Calculated properties

| compound | symmetry | expt. | theory | remark | result |
|---|---|---|---|---|---|
| Ag3Mg3Sc4 | P4/nmm, #129 | - | r²SCAN | the magnetic order is undecided | maximum on-site magnetic moment 0.24 Bohr magnetons; net magnetization 0.00 T; magnitude of the spin polarisation P at the Fermi energy 0.00 %; min(E_non-FM) − EFM -1 meV per magnetic atom |
| Sn2O4Se | P21, #4 | - | r2SCAN+rVV10 | - | formation enthalpy -1.59 eV/atom |
| InNiTlI6 | P312, #149 | - | r2SCAN+U+rVV10 | - | net magnetization 0.00 μ_B/atom |
| RhMn2Ti | P4/mmm, #123 | - | r²SCAN | - | V/N 14.3 A^3/atom |
| Ti2O3 | Pbcn, #60 | Ti2O3 (R-3c): shear modulus = 94.5 GPa | r2SCAN+U | - | G 89 GPa; elastic modulus (E) 235 GPa |
| Ni4FeMn3 | I4/mmm, #139 | - | r²SCAN | - | theoretical density 7.77 g/cm³; formation energy ΔEcp relative to the most competing phases 45 meV/atom; cohesive energy 4.32 eV/atom; DOS(EF) 0.63 per eV per atom |
| Ti2CrSn4 | P-1 | - | r²SCAN | - | theoretical density 6.90 g/cm³; formation energy ΔEcp relative to the most competing phases 69 meV/atom; DOS(EF) 0.56 per eV per atom |
| Cs2ReF6 | P-3m1 | - | r²SCAN | - | maximum on-site magnetic moment 1.48 Bohr magnetons; net magnetization 0.00 T; min(E_non-FM) − EFM -1 meV per magnetic atom |
| Al5Ca2F19 | P21/m, #11 | - | r²SCAN | - | V/N 11.2 A^3/atom |
| MnAl4C4 | P63/mmc | - | r²SCAN | - | compression modulus 166 GPa |
| Fe4LaCa3Si4 | P4mm, #99 | - | r²SCAN | - | net magnetization 0.00 μ_B/atom |
| ScFeGeSe5 | P-1, #2 | - | r2SCAN+rVV10 | - | formation enthalpy -0.80 eV/atom |
| IrCrO6 | R-3, #148 | - | r²SCAN | - | formation enthalpy -0.96 eV/atom |
| BiV3Zr2 | P63/mmc, #194 | - | r²SCAN | - | V/N 18.9 A^3/atom |
| V3Sb2 | C2/m | - | r2SCAN+rVV10 | - | maximum on-site magnetic moment 1.37 Bohr magnetons; net magnetization 0.21 T; magnitude of the spin polarisation P at the Fermi energy 11 %; min(E_non-FM) − EFM -32.6 meV per magnetic atom |
| RhNiSe4 | P2/m, #10 | - | r²SCAN | - | net magnetization 0.00 μ_B/atom |
| Mn3CuLiSe4 | P-43m, #215 | - | HSE | - | V/N 23.4 A^3/atom |
| Fe3ErB2 | P6/mmm, #191 | - | r²SCAN | - | G 105 GPa; elastic modulus (E) 257 GPa |
| Cd3SeS2(010) | Cmc21, #36 | - | r2SCAN+rVV10 | - | surface energy σ 0.49 J m-2 |
| Ti2CdTe4 | Fd-3m, #227 | - | r²SCAN | - | net magnetization 0.29 μ_B/atom |
| AgSr2F7 | P-1, #2 | - | r²SCAN | - | formation enthalpy -3.02 eV/atom |
| Ir2CoNiO6 | Pmn21, #31 | - | r2SCAN+U | - | theoretical density 9.57 g/cm³; formation energy ΔEcp relative to the most competing phases 144 meV/atom; DOS(EF) 0.18 per eV per atom |
| HfCuAg2 | Fm-3m | - | r²SCAN | - | theoretical density 11.33 g/cm³; formation energy ΔEcp relative to the most competing phases 221 meV/atom; cohesive energy 3.88 eV/atom; DOS(EF) 0.64 per eV per atom |
| MgCd2ZnTe4 | I-4 | - | HSE | - | theoretical lowest direct bandgap 2.08 eV |